Calculated properties

InGaPAs (Pm, #6), (010) surface, 6.1 Å film by HSE06@PBE -> computed band gap 1.09 eV
TiSiO$_4$ (Pmc2$_1$, #26) by DFT (PBEsol) -> static dielectric constant 5.2 [experiment: Ti0.5Si0.5O2 (alloy): static permittivity 23 (sol-gel film calcined at 600 C, 0.5 kHz to 13 MHz, approximate)]
indium bismuth fluoride InBiF$_4$ (P2$_1$, #4) by DFT (PBE) -> density 4.979 g/cm³, mean distance to the nearest neighbour 2.280 Å, lattice constant a 5.641 Å, lattice constant b 5.641 Å, lattice constant c 8.381 Å, β of the conventional cell 90.23 °
Rh$_2$Bi intermetallic (Fm$\bar{3}$m, #225) by DFT (PBEsol) -> density of states within about 0.4 eV of the Fermi level 0.498 states/eV per atom
MoO$_2$Br$_2$, Cl$_{O}$ center (site 2 of 2) in a sheet, 12.5% Cl by DFT (PBE) -> work function 6.03 eV
chalcopyrite AgAlTe$_2$ by DFT (PBEsol) (remark: doubtful: it includes the strain energy of another functional's geometry) -> formation energy -0.29 eV/atom
L12 PdNi3 (Pm-3m), (111) surface, 6.3 Å film by AM05 (remark: doubtful: it includes the strain energy of another functional's geometry) -> surface energy 2.30 J/m2
Cd$_2$GeSiO$_6$ (R3, #146), Bi$_{Si}$ center, 1 in 4 by r2SCAN meta-GGA -> computed widest gap near the Fermi level 0.996 eV, computed gap between filled and empty levels 0.000 eV
indium gallium oxide InGaO$_3$ (R32, #155), neutral V$_{In}$ center, 40-atom cell by DFT (PBEsol) -> mean outward shift of the defect site's first shell of neighbours 0.149 Å, largest shift of a host atom 0.406 Å
Hf$_2$ZrScSi$_2$Ge$_2$ (Pm, #6) by DFT-LDA -> density of states within about 0.4 eV of the Fermi level 0.393 states/eV per atom
Cu$_2$Al$_3$ intermetallic (P$\bar{3}$m1, #164), (10$\bar{1}$0) surface, 10.8 Å film by EAM (force field) -> surface energy 1.37 J/m2
α-Ti (P63/mmc), (11-20) surface, 8.8 Å film by PET-OMat-S (machine-learned potential) -> surface energy 1.82 J/m2 [experiment: Ti (P63/mmc): mean surface energy 1.7 J/m²]
PtNi2Si6 (P-3m1), (11-20) surface, 3.9 Å film by DFT (PBEsol) (remark: doubtful: it includes the strain energy of another functional's geometry) -> surface energy 1.49 J/m2
aluminum gallium nitride AlGaN$_2$ (Pmn2$_1$, #31) by r2SCAN meta-GGA -> volume 10.9 Å³/atom
TaAsCl (R3m), sheet, 2 layers by DFT (PBE) (remark: doubtful) -> work function 4.90 eV
Cu3Ni (Pm-3m), (111) surface, 6.1 Å film by r²SCAN+rVV10 -> work function 5.04 eV
SrGa$_2$In$_2$ intermetallic (Imm2, #44), (010) surface, 4.9 Å film by PET-OMat-S (machine-learned potential) -> surface energy 0.48 J/m2
Ge$_2$Si$_3$C$_5$ (R3m, #160), neutral V$_{Si}$ center (site 1 of 3), 40-atom cell by DFT (PBE) (remark: doubtful) -> net spin moment of the cell 0.254 μB, largest spin moment on one atom 0.486 μB
manganese germanide Mn$_3$Ge (Pm$\bar{3}$m, #221) by DFT (PBEsol) -> volume 11.6 Å³/atom
Al$_4$PAs$_3$ (Amm2, #38), neutral V$_{Al}$ center (next to 4 As), 64-atom cell, from the pure elements by DFT (PBEsol) -> formation energy 4.06 eV
PdSeS (P21/c), (001) surface, 8.5 Å film by DFT (PBEsol) -> mean distance to the nearest neighbour 2.274 Å, distance between the film's outermost nuclei 6.317 Å, shortest distance between two atoms 2.046 Å
scandium palladium platinum antimonide Sc$_4$PdPt$_3$Sb$_4$ (P$\bar{4}$3m, #215) by DFT (PBE) -> hole mass (harmonic mean over directions) 0.269 m_e
MgHgS2 (P4/mmm), (110) surface, 8.1 Å film by DFT (PBEsol) (remark: doubtful) -> density of states within about 0.2 eV of the Fermi level 0.122 states/eV per atom
In$_4$ScAlAs$_2$N$_4$ (P3m1, #156) by DFT (PBEsol) -> computed band gap 0.00 eV